Computed values

Calculations on the gas-phase reaction cyclo[C(CH3)(SiCl3)CHCHCHCH] → cyclo[C(CH2)CHCHCHCH] + SiHCl3 with r²SCAN+rVV10//PBE0-D3(BJ) (remark: not checked against measurements) yield a reaction enthalpy ΔrH at T = 298 K of 134.0 kJ/mol.

With HSE06 ΔSCF on r²SCAN geometries, we obtain for the As_Al defect in aluminium arsenide (charge 0, atom: Al with 4 As at 2.45 to 2.46 Å, 4.1 Å from the defect) (remark: such values missed their lab check, which had only other elements) an Al 2p core-level binding energy shift from the defect-free crystal of 0.00 eV.

With PBEsol ΔSCF on r²SCAN geometries, we obtain for the (Al_Si + C_Si) complex in α-quartz silicon(IV) oxide (charge -1, atom: C with 4 O at 1.32 to 1.43 Å, part of the defect) (remark: such values missed their lab check) a C 1s BE shift referenced to the carbon-on-silicon defect with charge 0 of -1.42 eV.

Calculations on an O atom (bonded to 2 In and 1 Zn; to 2 In and 2 Zn without the defect; 2.92 Å from the defect) at an O vacancy holding two H (charge +2; as one H on metal and a hydroxyl; the missing O was bonded to 2 In and 1 Ga; nearest metals Ga at 1.7 Å, In at 2.1 Å, Zn at 3.2 Å, In at 3.3 Å and Zn at 3.4 Å) in amorphous In-Ga-Zn oxide (In:Ga:Zn = 5:1:6) with HSE06 on r²SCAN geometries (remark: such values missed their lab check; a learned potential made the glass) yield a ¹⁷O C_Q of 4.35 MHz.

Calculations on the reaction CH3CC(O)CCHCHC* + O* → CH2CC(O)CCHCHC* + OH* on Ir(111) with r²SCAN+rVV10//rev-vdW-DF2 (remark: not checked against measurements) yield a reaction energy with each species adsorbed separately of 0.08 eV.

Calculations on the first transition state in the aqueous cleavage of the Sn-O bond of Sn(OH)3-OIn(OH)2(H2O) (a cluster model of an oxide of In, Ga, Zn or Sn, such as IGZO or ITO) by H2O2 (keeping its O-O bond) (3 further explicit waters, etchant at 1 mol/L, a path on which the metal first binds the new group; at this point: Sn-O forms) with ωB97M-V/SMD//B3LYP-D4 yield a WBI of the Sn–O bond to the leaving group of 0.45, an IAO partial charge of the central Sn of 1.97 e, an IAO charge on the leaving O of -0.87 e and a Sn-O WBO (bond being formed) of 0.04.

With HSE06, we obtain for the (B_C + Cᵢ) complex in 4H-carborundum (4H polytype, charge 0, spin 1/2, on the quasi-cubic site of C, about Cs symmetry, nucleus: C with 1 B at 1.39 Å and 2 Si at 1.77 Å, with the most spin) (remark: this charge is never the stable one) a smallest-magnitude principal value of the ¹³C hyperfine tensor of 16.9 MHz, a ¹³C hyperfine tensor eigenvalue with the second-largest absolute value of 17.7 MHz, a ¹³C hyperfine principal value Azz (largest in magnitude) of 152 MHz and a core polarisation term of the ¹³C isotropic HFCC of -51.7 MHz.

Calculations on the N_As defect in gallium monoarsenide (neutral charge state) with HSE06 yield an on-site IFC of N (isotropic) of 11.7 eV/Å².

With ωB97M-V//r²SCAN+rVV10, we obtain for the reaction Zn* + 2 F* + pyridine(g) → Zn vacancy + ZnF2(py)(g) (py = pyridine) at a top Zn atom (originally bonded to 5 F) on (110) facet of ZnF₂ (surface unit cell of 1.65 nm²) (remark: not checked against measurements) an overall reaction energy per removed atom of 2.71 eV.

Calculations on atomic Br adsorbed on Mo/Si-terminated tetragonal MoSi2(110) with detailed balance with unit sticking on rev-vdW-DF2 (remark: this method missed its lab check on binding energies) yield a log10 of the desorption rate constant in s⁻¹ at 200 °C of -20.9, a log10 of the desorption rate constant in s⁻¹ at 300 °C of -14.9 and a log10 of the desorption rate constant in s⁻¹ at 400 °C of -10.6.

With r²SCAN, we obtain for a near-interface Si dangling bond with three Si neighbours in ZrO₂/SiO₂/Si(001) (0.7 Å deep in Si, interface 4, bottom Si(001)/SiO₂ interface) (remark: one site in one model; the same calculation in HSE06 failed its lab check) an E(0/-1) − EV, with EV of Si of 0.54 eV.

Calculations on adsorbed Al(CH₃)Cl on Mo(110) with optB88-vdW//rev-vdW-DF2 (remark: the same calculation in rev-vdW-DF2 missed its lab check; a pose with a barely broken bond is lower; some starts fell apart, so it may be short-lived) yield a formation energy referenced to solid Al and gas-phase CH₄, HCl and H₂ of -1.99 eV.

With TASK on r²SCAN geometries, we obtain for the shifted antiphase boundary on (110) in ZnTe [F-43m] (after sliding sideways from the ideal structure, repeated every 30 Å) (remark: not checked against measurements) a calculated band gap reduction of 0.086 eV, a valence band maximum relative to that of the perfect crystal of 0.078 eV and a ΔEc relative to the perfect crystal (positive = higher in energy) of -0.008 eV.

With scalar-relativistic ωB97M-V, we obtain for a pair of neutral Si and S atoms in vacuum (lowest state found, referenced to the free atoms) (remark: not checked against measurements) an energy relative to the separated atoms at R = 0.9 Å of 90.20 eV, an energy relative to the separated atoms at R = 1 Å of 60.37 eV, an energy relative to the separated atoms at R = 1.1 Å of 38.77 eV, an energy relative to the separated atoms at R = 1.2 Å of 22.92 eV, an energy relative to the separated atoms at R = 1.3 Å of 11.74 eV and an energy relative to the separated atoms at R = 1.4 Å of 4.229 eV.

With HSE06 on r²SCAN+rVV10 geometries, we obtain for brookite TiO2 with 1 Al for Ti and 1 F for O in 16 formula units (minimum-energy configuration among those examined, symmetry P1, at zero applied stress) (remark: not checked against measurements; the brookite cell's phonons weren't tested) a calculated energy band gap of 4.0 eV.

With r²SCAN, we obtain for hexagonal LaAu₂ [No. 191] (remark: the lattice has imaginary phonons at 295 K in one or more functionals) an a of 4.758 Å and a unit cell dimension c of 3.718 Å.

Calculations on the reaction N-H* + Ru(EtCp)2 → N-Ru(EtCp)* + EtCpH (Ru(EtCp)2 = bis(ethylcyclopentadienyl)ruthenium) at a full inhibitor layer of acetylacetone (enol) (bound by Hacac + NH2* → C5H7O2* + NH3; 3.4 per nm²) on amorphous Si₃N₄ with 4.3 NH₂ and 4.3 NH per 100 Å² of surface (1.16 nm² slab cell, gas phase at 10 Pa) with transition-state theory on optB88-vdW//r²SCAN+rVV10 (remark: not checked against measurements; from a constrained structure, not a true saddle; its edge-sharing tetrahedra may be unusually reactive; one patch of a glass that a learned potential made; the final products' energy is unknown; the slab has a lower form; with estimated vibrations) yield a lg(r_net / s⁻¹) per site, competing pathways excluded, T = 150 °C of -65.5, a lg(r_net / s⁻¹) per site, competing pathways excluded, T = 250 °C of -53.2 and a lg(r_net / s⁻¹) per site, competing pathways excluded, T = 350 °C of -44.9.

Calculations on a pair of neutral Ne and Si atoms in vacuum (lowest state found, referenced to the free atoms) with scalar-relativistic LDA (remark: not checked against measurements) yield an energy relative to the separated atoms at R = 2.4 Å of -0.055 eV, an energy relative to the separated atoms at R = 2.6 Å of -0.080 eV and an energy relative to the separated atoms at R = 2.8 Å of -0.075 eV.

Calculations on the aqueous cleavage of the Si-O bond of Si(OH)-O at a bridgehead of the cage Si(OSiH2O)3SiH (a cluster model of SiO2) by acid hydrolysis with H3O⁺ (3 additional explicit H₂O, etchant at 1 mol L⁻¹, alternative pathway (associative) rather than the lowest found) with ωB97M-V/SMD//B3LYP-D4 (remark: this method missed its lab check; probably too high, as the hydronium must stay beside the bond) yield a Δ‡G at 25 °C (greatest increase from the reactants or any preceding local minimum) of 94.1 kJ/mol.

With PBE0-D3(BJ)//ωB97X-D3(BJ), we obtain for the electron-attachment-induced fragmentation of vapor-phase MnOCl₂ into MnCl₂⁻ and neutral O (remark: not checked against measurements) a thermodynamic energy threshold E_thr at 0 K of 0.96 eV.

With harmonic transition-state theory on rev-vdW-DF2, we obtain for the reaction Al(C2H5)3Cl* → Al(C2H5)3* + Cl* on Al-terminated θ-CuAl2(001) (remark: this method missed its lab check on barriers; the saddle is mainly another motion than the bond's breaking) a log10 kf(200 °C) in s⁻¹ of 8.0, a log10 kf(300 °C) in s⁻¹ of 8.8, a log10 kf(400 °C) in s⁻¹ of 9.3 and a common logarithm of the rate constant of the back reaction in s⁻¹ per site, at 300 °C and unit coverages of 8.1.

Calculations on the Langmuir–Hinshelwood step Zn(C₂H₅)(a) + H(a) → Zn(a) + C₂H₆(a) on the (111) face of Rh with rev-vdW-DF2 (remark: this method puts whole depositions too far uphill) yield a reaction energy with each species adsorbed separately of -0.15 eV.

With r²SCAN-D4//ωB97X-D3(BJ), we obtain for the gas-phase dissociative ionization e⁻ + Ta(NtBu)(NEtMe)3 → Ta(NtBu)(NEtMe)2⁺ (rearranged) + NEtMe + 2 e⁻ (remark: not checked against measurements) a thermodynamic energy threshold E_thr at 0 K of 9.30 eV.

With r²SCAN+rVV10, we obtain for the etch step *Ga + *OH + HCl(g) → *Ga-Cl + H2O(g) (HCl turning OH into H2O) on GaN(0001) surface with 3/4 ML OH and 1/4 ML H₂O atop the surface Ga atoms (surface unit cell of 1.05 nm²) (remark: not checked against measurements; a better way to the gas may need less; other bonds change too; the polar slab has an unscreened field; the surface is metastable, as it has a lower form) a desorption energy (E_des) of the gas-phase product of 0.52 eV.

With HSE06-D3(BJ)//r²SCAN+rVV10, we obtain for the reaction MoCl5 → MoCl4* + Cl* at a full inhibitor layer of 1,3-diisopropylimidazol-2-ylidene (bound by IiPr → IiPr*; 0.9 per nm²) on a-Al₂O₃ with an OH site density of 7.2 sites/nm² (1.11 nm² surface unit cell) (remark: not checked against measurements; from a constrained structure, not a true saddle; one patch of a glass that a learned potential made; the slab has a lower form) an ETS relative to the separated reactants of -1.21 eV, an activation barrier relative to the adsorbed state of 0.96 eV and a transition-state energy difference between the inhibited and uninhibited surfaces (inhibited − uninhibited, each at its best site) of 0.75 eV.

Calculations on Ta(NH)F₂* → TaF₂* + NH* on TaN(101̄1) (ε phase, N-term.) with r²SCAN+rVV10//rev-vdW-DF2 (remark: the same calculation in rev-vdW-DF2 missed its lab check; the saddle has no imaginary mode on a rigid slab) yield an Ea from the adsorbed reactant of 0.75 eV.

Calculations on the reaction cyclo[CH(SiI)CHCHCHCH]* → cyclo[CH(Si)CHCHCHCH]* + I* on Si-terminated TiSi(210) (axes b < c < a) with harmonic transition-state theory on optB88-vdW//rev-vdW-DF2 (remark: the same calculation in rev-vdW-DF2 missed its lab check on barriers) yield a log10 kf(200 °C) in s⁻¹ of 3.4, a log10 kf(300 °C) in s⁻¹ of 4.8, a log10 kf(400 °C) in s⁻¹ of 5.9 and a common logarithm of the rate constant of the back reaction in s⁻¹ per site, at 300 °C and unit coverages of 7.1.

With r²SCAN+rVV10, we obtain for a slab model of the tetragonal HfO₂ (001) surface (P42/nmc, free-standing, 2 cation layers) (pristine surface, fixed symmetry, indexed using lattice parameters 3.6, 3.6 and 5.2 Å) (remark: not checked against measurements; keeps its phase only while its symmetry is held; the k-mesh can miss a band edge) a bulk-referenced electron affinity (average of the two surfaces) of 2.47 eV.

With LAK on r²SCAN geometries, we obtain for an O atom (bonded to 1 In, 1 Ga and 2 Zn; 3.10 Å from the defect) at interstitial H (charge -1; as a hydroxyl; nearest metals Ga at 2.4 Å, Zn at 2.5 Å, In at 3.1 Å, Ga at 3.4 Å and Zn at 3.6 Å) in low-density a-InGaZnO₄ (ρ = 5.53 g/cm³) (remark: such values missed their lab check; a learned potential made the glass; metals trap two of the electrons, and in HSE06 such forms are almost never as stable as charge +1; includes a lasting rearrangement of the glass) a ¹⁷O C_Q of 3.78 MHz.

Calculations on a Si atom (bonded to 4 Si at 2.31 to 2.54 Å; 2.5 Å from the defect's centre; 1.6 Å into the Si from the interface) at interstitial H (charge -1; 0.6 Å into the amorphous SiO2 from the interface) in a stack of SiO₂/Si(111) interface with HSE06 ΔSCF (remark: atoms' shifts narrowly missed their lab check; one small model of the interface; the frozen core made Si's shifts 12% too large in test molecules) yield a Si 2p binding energy shift with respect to the same atom without the defect of -1.27 eV.

Calculations on the reaction Co(tmeda)Cl* → CoCl* + tmeda* on Al/Co-terminated CoAl(110) (tmeda: tetramethylethylenediamine) with harmonic transition-state theory on r²SCAN+rVV10//rev-vdW-DF2 (remark: the same calculation in rev-vdW-DF2 missed its lab check on barriers; the energy of spin polarization is rev-vdW-DF2's; may be too high, as its change with spin is borrowed; only an estimate, as no saddle converged; the slab's lower magnetic state isn't used) yield a log10 kf(200 °C) in s⁻¹ of 4.2, a log10 kf(300 °C) in s⁻¹ of 5.7 and a log10 kf(400 °C) in s⁻¹ of 6.8.

With LAK ΔSCF on r²SCAN geometries, we obtain for a Zn atom (with a share of the trapped electrons; neighbours O at 1.93, 1.94 and 2.04 Å; nearest metal In at 2.82 Å; 1.92 Å from the defect) at an O vacancy (charge 0; the missing O was bonded to 3 In and 1 Zn; nearest metals Zn at 1.9 Å, In at 2.1 Å, In at 2.2 Å, In at 2.7 Å and Zn at 3.3 Å) in In-Zn-O in the amorphous phase (In:Zn at. ratio 1:1) (remark: not checked against measurements; a learned potential made the glass; the structure isn't a minimum in HSE06; it may ionize in a larger cell) a ΔBE(Zn 2p) relative to the Zn mean in the defect-free film of -0.26 eV.